DFT results

compound & theory & remark & result \\
\hline
surface step MoO$_{2}$F$_{2}$* + Al* → MoO$_{2}$F* + AlF* on the (110) face of molybdenum & rev-vdW-DF2 & - & d$_{TS}$(Mo-F), breaking bond 1.95 Å; length of the forming F-Al bond in the transition state 2.73 Å; imaginary frequency of the transition state (magnitude, rigid slab) 94 1/cm; total net Bader charge of the adsorbed species in the TS geometry -1.52 e; change in forward activation energy on including zero-point energy 0.00 eV \\
MoF* + H* → Mo* + HF* on the silicon-terminated (112) surface of tetragonal MoSi$_{2}$ & rev-vdW-DF2 & the saddle is only one stage's, and another may be higher; DFT didn't follow the whole path & d$_{TS}$(Mo-F), breaking bond 3.32 Å; length of the forming F-H bond in the transition state 0.95 Å; imaginary frequency of the transition state (magnitude, rigid slab) 42 1/cm; total net Bader charge of the adsorbed species in the TS geometry 0.05 e; change in forward activation energy on including zero-point energy 0.04 eV \\